{"formula": "Bi2OSF2", "sg": "Pmc21", "case": "(110) face, 3.4 Å thick", "xc": "DFT-HSE06", "ionization potential [eV]": 6.6}